DFT results

We ran DFT (LDA) on NiMoN2 [P63/mmc] (compare: mixture) and found that its volume V calculated within the local density approximation (LDA) is 8.85 A^3/atom, its formation energy in the local density approximation is -0.473 eV atom⁻¹ and its highest LDA on-site magnetic moment is 0.00 Bohr magnetons.
We ran Boltzmann equation in r²SCAN+U on NiTi2O5 [Cmcm, #63] (remark: without scattering by spins) and found that its r2SCAN+U Boltzmann-transport phonon thermal conductivity anisotropy factor (highest/lowest direction) at T = 300 K is 1.09, its lowest directional κ_L at 300 K (r2SCAN+U, phonon BTE) is 8.64 W m⁻¹ K⁻¹ and its κ_l,avg at T = 300 K from r²SCAN+U is 8.91 W m⁻¹ K⁻¹.
When In2SnTa2O6 [C2/m, #12] is calculated with hybrid DFT (HSE06), the ρ_calc is 7.34 g/cc and the ΔE vs. competing phases is 98 meV atom⁻¹.
When ordered ReSe0.5S1.5 [Imm2, #44] is calculated with vdW-DF-cx, the cell volume per atom is 17.9 A^3/atom.
We ran r²SCAN+U on InMoO4 [Cmmm, #65] and found that its shear modulus is 88 GPa and its E-modulus is 232 GPa.
We ran DFT (r2SCAN) on Hg3Ta4O12 [R3m, #160] and found that its formation energy is -2.32 eV atom⁻¹.
When TlCuCdSiS4 [P3_1, #144] (temperature: 300) is calculated with Boltzmann equation in PET-MAD, on a structure that the potential relaxed and DFT didn't, the MLIP-BTE fraction of phonon thermal conductivity arising from intermode tunneling at 300 K is 24.90 %, the proportion of heat-carrying phonon scattering due to 4-phonon interactions at 300 K (Peierls-Boltzmann equation, machine-learning force field) is 12.1 %, the Λ at κ_cum/κ_L = 0.5 (MLP-based phonon BTE, 300 K) is 37.8 nm, the a-axis lattice thermal conductivity at 300 K (BTE, machine-learned potential) is 0.65 W m⁻¹ K⁻¹, the MLIP-based phonon thermal conductivity in the b direction at 300 K from Boltzmann transport theory is 0.65 W m⁻¹ K⁻¹ and the κ_ph ∥ c (300 K, BTE, ML potential) is 0.75 W m⁻¹ K⁻¹.
We ran hybrid DFT (HSE06) on Ge2VO6 [P4_2/mnm, #136] (temperature: 300) (remark: without scattering by spins) and found that its lattice thermal conductivity along the most conductive direction at 300 K from the Boltzmann transport equation with HSE06 is 31.73 W m⁻¹ K⁻¹, its average isotopically pure lattice thermal conductivity at 300 K (BTE, HSE06) is 26.01 W m⁻¹ K⁻¹, its HSE06 lattice thermal conductivity in the a direction at 300 K from the phonon BTE is 21.96 W m⁻¹ K⁻¹, its b-axis lattice thermal conductivity at 300 K (HSE06, phonon BTE) is 21.96 W m⁻¹ K⁻¹ and its c-axis κ_l at T = 300 K obtained by solving the BTE at the HSE06 level is 31.73 W m⁻¹ K⁻¹.